First-principles data

Re substituting for In in delafossite AgInO2 in R-3m (1 in 7) was studied in MS-B86bl (remark: doubtful: the moment doesn't fit the electron count, so bands are partly filled on this k-mesh), where its total magnetic moment per cell equals 3.024 μB and its largest single-site spin moment (m_max) equals 2.395 μB. Within LAK, bromine at the tellurium position (next to 1 Bi and 5 Sb) in a sheet of BiSb₃Se₄Te₂ (1 in 4) (remark: doubtful) is found to have a total magnetic moment per cell of 0.333 μB and a largest single-site spin moment (m_max) of 0.040 μB. Within r2SCAN+D3(BJ), Cd substituting for Cu in Ba3Sc2Cu2O5S2 in I4/mmm (1 in 4) is found to have a total magnetic moment per cell of 0.996 μB and a largest single-site spin moment (m_max) of 0.207 μB. Within HSE06, Gd substituting for Y (14-fold site) in La2Y2O in P4/mmm (1 in 12) is found to have a total magnetic moment per cell of 7.228 μB and a largest single-site spin moment (m_max) of 7.116 μB. Within AM05, neutral cadmium on the tin site in dicadmium stannate (Cd₂SnO₄) in C2/m, monoclinic (28-atom cell) (remark: doubtful: the moment doesn't fit the electron count, so bands are partly filled on this k-mesh) is found to have a total magnetic moment per cell of 1.034 μB and a largest single-site spin moment (m_max) of 0.091 μB. A neutral vacant iron site in LiTl₂FeF₆ in Fm-3m, cubic (40-atom cell) was studied in r2SCAN+rVV10 (remark: doubtful: the cell isn't fully relaxed), where its total magnetic moment per cell equals 16 μB and its largest single-site spin moment (m_max) equals 4.149 μB. Within SOGGA, phosphorus at the oxygen position in ilmenite-type calcium metastannate (1 in 24) is found to have a total magnetic moment per cell of 0.999 μB and a largest single-site spin moment (m_max) of 0.334 μB. Nitrogen at the selenium position (site 3 of 3) in a sheet of In₈Te₂Se₃S₃ (1 in 6) was studied in r2SCAN, where its total magnetic moment per cell equals 1 μB and its largest single-site spin moment (m_max) equals 0.618 μB. Within r2SCAN, a neutral vacant tin site (next to 4 Si) in Sn₃GeSi₂ in I-4m2, tetragonal (30-atom cell) (remark: doubtful) is found to have a total magnetic moment per cell of 0.251 μB and a largest single-site spin moment (m_max) of 0.110 μB. Within LDA, Rh substituting for Zn in zinc-blende ZnS in F-43m (12.5% Rh) (remark: doubtful) is found to have a total magnetic moment per cell of 0.444 μB and a largest single-site spin moment (m_max) of 0.237 μB. Cerium at the lanthanum position in Mg₂LaNbN₄ in Pmn2₁, orthorhombic (1 in 4) was studied in r2SCAN, where its total magnetic moment per cell equals 1 μB and its largest single-site spin moment (m_max) equals 0.912 μB. Vanadium at the sulfur position in gallium monosulfide (GaS) in R-3m, rhombohedral (12.5% V) was studied in LDA, where its total magnetic moment per cell equals 0.968 μB and its largest single-site spin moment (m_max) equals 0.848 μB.